| formula | space group | system | functional | remark | result |
|---|---|---|---|---|---|
| MgZnSe2 | P-4m2 | Ge on Mg's site, an ordered alloy, with the pure elements as reservoirs | HSE06 | not checked against measurements | midgap formation energy 3.33 eV; favored charge state for the Fermi level at the gap center 1 e; defect formation energy ΔHD,q (q = +2, EF = EV) 0.45 eV; defect formation energy ΔHD,q (q = +1, EF = EV) 1.86 eV; defect formation energy ΔHD,q (q = 0, EF = EV) 3.47 eV |
| hydroxylated (001) face of anatase-phase TiO₂ bearing 4.7 terminal OH groups per square nanometer | - | C atom (in C4H12NSi; bonded to 2 H, N and C; one of 2 alike) of the adsorbed product of the step O-H* + SiH2(NEt2)2 → O-SiH2(NEt2)* + HNEt2, coverage 0.78 per nm² | r2SCAN on r2SCAN+rVV10 geometries | the real surface's full reconstruction is left out; the product may have lower forms | atoms-in-molecules (AIM) charge on C in the ground state 0.43 e; final-state Bader charge of C, including the core-hole charge -0.72 e; gain in QTAIM electron population of the adsorbate due to the core hole (exaggerates the charge transfer) 0.08 |
| gas-phase silylation Cu(hfac)(cod) + SiH4 → Cu(SiH3)(cod) + Hhfac | - | Hhfac: hexafluoroacetylacetone (enol), cod: 1,5-cyclooctadiene, hfac: hexafluoroacetylacetonate | transition-state theory with Eckart tunneling on r2SCAN-D4//ωB97X-D3(BJ) | not checked against measurements | log₁₀[k∞(100 °C)/(cm³ molec⁻¹ s⁻¹)] -28.7; log₁₀[k∞(200 °C)/(cm³ molec⁻¹ s⁻¹)] -25.3; log₁₀[k∞(300 °C)/(cm³ molec⁻¹ s⁻¹)] -23.2; log₁₀[k∞(400 °C)/(cm³ molec⁻¹ s⁻¹)] -21.6 |
| 4H-SiC | - | scandium incorporated on the silicon sublattice complexed with magnesium incorporated on the silicon sublattice (Sc(Si)–Mg(Si)), 4H polytype, charge -1, Cs symmetry, local vibrational mode: the 2nd highest of 3, mostly of atoms other than the defect's Mg, in a phonon gap | HSE06 at r2SCAN's lattice | its lab check passed, but had no case like this; the ground state's spin is unsure | harmonic vibrational wavenumber 691 cm^-1 |
| Si₄O₅N₂ on (001) silicon | - | Si atom (bonded to 1 H at 1.58 Å, 1 O at 1.66 Å, 1 F at 1.70 Å and 2 Si at 2.34 to 2.39 Å; bonded to the added F; 0.9 Å into the Si from the interface) at a regular Si-Si bond with added F (charge -1; 1.0 Å into the Si from the interface) in a stack | HSE06 | one small model of the interface; atoms move off their sites; a bond of the stack has broken | Si IAO charge (ground state) 0.94 e |
| amorphous phase of In-Ga-Zn-O with 5:1:3 cation stoichiometry | - | Zn atom (neighbours O at 1.93, 1.96, 2.02 and 2.07 Å; nearest metal Zn at 3.00 Å; 3.52 Å from the defect) at interstitial H (charge +1; as a hydroxyl; nearest metals Zn at 2.4 Å, Ga at 2.4 Å, In at 2.4 Å, In at 2.5 Å and Zn at 2.6 Å) | r²SCAN | such values missed their lab check; a learned potential made the glass; the sign means little, as η is near 1 | ⁶⁷Zn quadrupole coupling C_Q (eQV_zz/h) -25.7 MHz; quadrupole asymmetry parameter η 0.90 |
| reaction [Fe(C₂H₇O₇P₂)(H₂O)₅]⁺ ⇌ [Fe(C₂H₆O₇P₂)(H₂O)₄] + H₂O + H⁺ in aqueous solution | - | ligand, in any protonation state: 1-hydroxyethane-1,1-diphosphonate | ωB97M-V/C-PCM//B3LYP-D4 with no outer waters and a literature proton hydration energy | the same calculation in ωB97M-V/SMD missed its lab check | −log Ka at 25 °C -6.1 |
| bare Ta(110) | - | ordered monolayer of the carboxylic acid C8H8O2 (R-COOH → RCOO* + ½ H2, R = benzyl), 5.21 molecules per nm², 2 per cell | BEEF-vdW on rev-vdW-DF2 geometries | this kind of calculation missed its lab check; such changes were mostly too negative; a carboxylate has bent over, and binds through its carbon too | ΔWF upon coating -1.02 eV |
| a-InZnO (In:Zn = 1:2) | - | In atom (bonded to 5 O and 1 H; to 5 O without the defect; 2.24 Å from the defect) at interstitial H (charge -1; as H on metal; nearest metals In at 1.9 Å, Zn at 2.0 Å, In at 2.2 Å, In at 3.2 Å and In at 3.2 Å) | r²SCAN | such values missed their lab check, which had only other elements; a learned potential made the glass; usually not the lowest form at this charge | ¹¹⁵In nuclear quadrupole coupling constant (C_Q) -230 MHz; quadrupole asymmetry parameter η 0.81 |
| gaseous Ga(tBu)2 | - | name: bis(tert-butyl)gallium | binary-encounter-Bethe (BEB) theory on G0W0 levels//ωB97X-D3(BJ) | this method missed its lab check | peak value of the total electron ionisation cross-section Q_ion 27.9 Å² |
| amorphous In-Ga oxide (In:Ga = 1:1) | - | In atom (bonded to 6 O; 3.66 Å from the defect) at an O vacancy holding two H (charge 0; as two H on metals; the missing O was bonded to 3 In and 1 Ga; nearest metals In at 1.9 Å, In at 2.1 Å, Ga at 2.4 Å, In at 2.5 Å and In at 3.9 Å) | r²SCAN | not checked against measurements; a learned potential made the glass; with the core hole its sign may differ | initial-state In 1s core-level binding energy shift relative to the In average in the defect-free film -0.07 eV; defect-induced initial-state shift in the In 1s binding energy of the same atom -0.05 eV |
| initially bare rutile SnO2(110), after adsorbing 1.6 HF per nm² | - | 1.29 nm² cell | r2SCAN+rVV10 | sensitive to the slab's thickness | avg. Bader partial charge prior to modification, surface Sn binding 1 added F 2.53 e; q_Sn from Bader analysis, averaged over surface Sn with 1 bonded added F, after modification 2.64 e; ⟨d(Sn–O)⟩ of the intact back bonds before modification for surface Sn bonded to 1 of the added F atoms 2.035 Å; final mean length of surviving Sn–O back bonds at surface Sn coordinated by 1 added F 2.080 Å |
| extra Ag atom in fluorosilicate glass (SiOF) with 7% F | - | charge +1, Fermi level at mid-gap, mean over cells' lowest sites | DD-PBE0 on r2SCAN geometries | not checked against measurements; the glass is a bond-switching model | solution energy relative to a free Ag atom -1.61 eV |
| wz-AlN containing Mg and Hf at overall cation-site fractions of 25% and 25%, with the dopants arranged in unbroken columns along [0001] | - | stress-free, Al24Mg12Hf12N48 cell, single domain | r2SCAN+rVV10 | - | clamped-ion piezoelectric constant e33 -0.33 C/m2; e33^int 3.34 C/m2; C33 at fixed internal atomic coordinates 371 GPa |
| amorphous Ga-Zn oxide (Ga:Zn = 1:5) | - | O atom (bonded to 4 Zn; 3.53 Å from the defect) at an O vacancy holding two H (charge +2; as one H on metal and a hydroxyl; the missing O was bonded to 1 Ga and 3 Zn; nearest metals Ga at 1.8 Å, Zn at 1.9 Å, Zn at 2.5 Å, Ga at 3.2 Å and Zn at 3.2 Å) | HSE06 on r2SCAN geometries | such values missed their lab check; a learned potential made the glass | ¹⁷O QCC (C_Q) 2.29 MHz |
| the reaction IrF6* → IrF5* + F* on Al/Ir-terminated IrAl(110) precovered with 2.9 CH3CH(CH2)CH3 per nm² | - | 1.02 nm² cell | r2SCAN+rVV10//rev-vdW-DF2 | the same calculation in rev-vdW-DF2 missed its lab check on clean surfaces' barriers | activation barrier relative to the adsorbed reactant 0.17 eV |
| diamond-cubic Ge | - | substitutional mercury atom (Hg(Ge)), at the measured lattice, charge -1, spin 1/2, about Cs symmetry, nucleus: Ge with 3 Ge at 2.42 to 2.43 Å and 1 Hg at 2.50 Å, 4.13 Å from the atom with the most spin | r2SCAN on HSE06 geometries | probably depends on the cell's size; sensitive to the k-mesh; rough, as it's sensitive to the k-mesh; the isotropic part lacks core polarization | isotropic hyperfine coupling A_iso of the ⁷³Ge nucleus 3.95 MHz; uniaxial part (A∥ − A_iso)/2 of the Ge-73 hyperfine tensor -0.31 MHz |
| tetragonal Al₃Hf | I4/mmm, #139 | free-standing 2.96 nm thick (101) film, D022 structure, 33 atomic layers, both faces Al-terminated and cut 0.90 Å above the next Al layer, 300 K, current along [010] | RPBE on rescaled r2SCAN geometries | not checked against measurements; partly reconstructed from the ideal cut | ballistic Landauer conductance per unit width at μ − EF = -0.2 eV 18.5 G₀/nm; ballistic Landauer conductance per unit width at μ − EF = -0.1 eV 17.3 G₀/nm; ballistic Landauer conductance per unit width at μ − EF = +0.1 eV 14.7 G₀/nm; ballistic Landauer conductance per unit width at μ − EF = +0.2 eV 13.8 G₀/nm |
| freestanding (101)-oriented tetragonal ZrO₂ (P42/nmc) thin film with a thickness of 6 cation layers | - | indexed on a 3.6 × 3.6 × 5.2 Å cell, bare, doped with 1 La for Zr and 1 F for O per 45 Å² cell, dopants in the middle layers | r2SCAN+rVV10 | not checked against measurements | dopant-induced mean bond-vector change of cation layer 1 (counted from each surface and averaged over both faces) 0.15 Å; dopant-induced mean bond-vector change of cation layer 2 (counted from each surface and averaged over both faces) 0.14 Å; dopant-induced mean bond-vector change of cation layer 3 (counted from each surface and averaged over both faces) 0.21 Å |
| bare hexagonal La2O3(0001) | - | F atom (in F4S; bonded to S; F-S 1.58 Å) of reacted SF6 (split into F4S (on La) and 2 × F (on La)), coverage 0.83 per nm² | r2SCAN on r2SCAN+rVV10 geometries | other products may be lower; a little less sure, as it converged slowly | final-state Bader charge of F, including the core-hole charge 0.04 e; gain in QTAIM electron population of the adsorbate due to the core hole (exaggerates the charge transfer) 0.15 |
| a-InZnO (In:Zn = 5:1) | - | O atom (bonded to 4 In; 3.07 Å from the defect) at an O vacancy (charge 0; the missing O was bonded to 4 In; nearest metals In at 1.9 Å, In at 2.3 Å, In at 2.5 Å, In at 2.7 Å and Zn at 3.1 Å) | HSE06 on r2SCAN geometries | such values missed their lab check; a learned potential made the glass; it may ionize in a larger cell | ¹⁷O QCC (C_Q) 2.89 MHz |
| gaseous WO(CH3CH2O)F3 | - | - | ωB97X-D3(BJ) | - | magnitude of the dipole moment 4.33 D |
| aqueous-phase scission of the silicon–oxygen bond in Si(OH)F₂-OSiH₃ (a molecular model for SiO₂) by HF | - | no further explicit waters, etchant at 1 mol/L, associative path | ωB97M-V/C-PCM//B3LYP-D4 | this method missed its lab check; the change with temperature is unreliable | common logarithm of the transition-state theory (TST) rate per bond per second in 1 molar etchant at 80 °C -3.0 |
| amorphous SiO₂ surface with 4.1 OH groups per nm² | - | band of the O-H stretch of weakly hydrogen-bonded OH bonded to Si (one mode per cell) at the reacting site before the step O-H* + O-HfI3* → (O)2HfI2* + HI (earlier: HfI4 binds at O-H and loses I as HI), 1.5 nm² cell | r2SCAN+rVV10 | such values missed their lab check in r2SCAN+rVV10; one small patch, and a learned potential made the glass; rough for a hydrogen-bonded group | anharmonic wavenumber estimated from a Morse potential 3440 cm^-1 |
| diamond cubic Si | Fd-3m | Ga on Si's site next to Pt on Si's site, charge 0, spin 1/2, about Cs symmetry, nucleus: Si with 4 Si at 2.35 to 2.36 Å, 5.99 Å from the atom with the most spin, mean of 2 alike | r2SCAN on HSE06 geometries | the isotropic part lacks core polarization | Fermi-contact hyperfine coupling a for silicon-29 -16.1 MHz; ²⁹Si anisotropic HFCC A_aniso (A∥ = A_iso + 2A_aniso) -2.45 MHz |
| the reaction CH3CCHC(CH2)O* → CH2CCHC(CH2)O* + H* on Al-terminated NiAl(100) | - | - | RPBE//rev-vdW-DF2 | not checked against measurements | reaction energy relative to isolated adsorbed species, without coadsorbate interactions -0.32 eV |
| zinc-blende GaP | F-43m | interstitial O, neutral | r2SCAN + T-matrix | not checked against measurements; rough, as an atom is too loosely held to be harmonic | lowest resonance frequency in phonon scattering from the phase shifts, including broad resonances 1.1 THz |
| BaO:Ca (rock salt, 1 Ca_Ba in 16 f.u.) | - | stress-free, space group R3m, pseudocubic axes a ≤ b ≤ c | r2SCAN+rVV10 | not checked against measurements; the cell is polar, so this may be a frozen ferroelectric's response; includes local shifts around the defects | formal-charge ionic polarization 3.6 μC/cm² |
| Hhfac (enol tautomer)/clean GaN(101̄0) | - | coverage 1.01 per nm², reacted: split into C5HO2F6 (on Ga and N) and H (on N), 1 O-H bond opened | RPBE-D3//r2SCAN+rVV10 | not checked against measurements; other products may be lower | energy of reactive adsorption from the gas phase, negative for exothermic adsorption -3.16 eV |
| gaseous Re(C2H5)Cl4 | - | - | ωB97M-V//ωB97X-V | - | ground-state spin multiplicity 3 |
| reaction Al(CH3CH(CH2)CH3)(Cp)* → Al(Cp)* + CH3CH(CH2)CH3* on Al/Cu-terminated θ-CuAl2(101) | - | - | rev-vdW-DF2 | this method puts whole depositions too far uphill | reaction energy relative to isolated adsorbed species, without coadsorbate interactions -0.20 eV |
| Ge(001)-(2×1):H | - | reaction GeH2(g) + H* → GeH3* (insertion in a surface bond) at a surface Sn atom next to Ge, 2.56 nm² cell | ωB97M-V//r2SCAN+rVV10 | not checked against measurements | E_ads before reaction (negative = bound) -0.86 eV; energy of the product relative to the separated reactants -2.23 eV |